DFT results

Compound, Space group, Case, Functional, Shortest bond length of Ni at the dislocation core in the 0 charge state [angstrom], "q_Löwdin(Ni) at the dislocation core, defect charge q = 0 [e]", "Distance r from the core center, most stable site, charge state 0 [angstrom]", "Excess Voronoi volume of its most stable site in the clean dislocation core, for charge state 0 [%]"
SiC, P63mc, "interstitial Ni at the C core of the basal 90° Shockley partial, 4H polytype, Burgers vector 1/3⟨1-100⟩, line along ⟨11-20⟩, glide plane (0001), core structure: glide set, with the double-period reconstruction, one defect per 12.3 Å of line", r²SCAN, 1.96, 0.66, 1.8, -0.2